Computed values

hexagonal perovskite Ba₅Ta₄O₁₅, scandium at the barium position (site 1 of 3), 1 out of 5 by optB88-vdW (remark: doubtful: it includes the strain energy of another functional's geometry) -> substitution energy 2.19 eV
Pt₄S₄SeTe₃ (Cm), arsenic at the sulfur position (site 1 of 3), 1 out of 12 by HSE06 (remark: doubtful: it includes the strain energy of another functional's geometry) -> substitution energy -0.10 eV
CoPdAs₆ (C2/m), germanium at the arsenic position (site 3 of 4), 1 out of 24 by OFR2 (remark: doubtful: it includes the strain energy of another functional's geometry) -> substitution energy -0.15 eV
ilmenite CdSnO₃ (R3̄), beryllium at the tin position, 1 out of 8 by HSE06 (remark: doubtful: it includes the strain energy of another functional's geometry) -> substitution energy 3.61 eV
Ra₂PbTeO₆ (Fm3̄m), indium at the lead position, 1 out of 4 by r²SCAN (remark: doubtful) -> substitution energy 0.33 eV
Chevrel-phase LaMo₆Se₈, phosphorus at the selenium position (4-fold site), 1 out of 16 by HSE06 -> substitution energy 1.08 eV
Mg₂Cd₂Se₃Te (C2), sulfur at the selenium position (site 2 of 2), 1 out of 12 by r²SCAN -> substitution energy -0.18 eV
Rh₂Al₅ (P6₃/mmc), silver at the rhodium position (9-fold site), 1 out of 8 by SevenNet-l3i5 (machine-learned potential) -> substitution energy 2.84 eV
Lu₂O₃ (R3̄c), sulfur at the oxygen position, 1 out of 18 by SevenNet-l3i5+D3(BJ) (machine-learned potential) -> substitution energy 3.47 eV
In3Se4 (R-3m), Pt substituting for In (6-fold site), 1 in 12 by HSE06 (remark: doubtful: it includes the strain energy of another functional's geometry) -> substitution energy -0.01 eV
wolframite-type ScTaO₄, arsenic at the oxygen position (next to 2 Sc and 1 Ta), 1 out of 16 by MACE-MPA-0 (machine-learned potential) -> substitution energy 7.81 eV
Mg3Zn5S7Se (P3m1), Al substituting for Zn (site 5 of 5), 1 in 15 by HSE06 (remark: doubtful: it includes the strain energy of another functional's geometry) -> substitution energy 1.40 eV
Ca2AgO6I (R3), Pt substituting for Ag, 1 in 4 by PBEsol (remark: doubtful) -> substitution energy 2.10 eV
stannite Cu₂ZnSnSe₄, antimony at the tin position, 1 out of 4 by MACE-MPA-0 (machine-learned potential) -> substitution energy 0.94 eV
SrLa₂Ag (P4mm), barium at the strontium position, 1 out of 8 by PBEsol -> substitution energy 0.09 eV
LaZnSi (P63/mmc), Li substituting for Zn, 1 in 12 by r²SCAN -> substitution energy 0.63 eV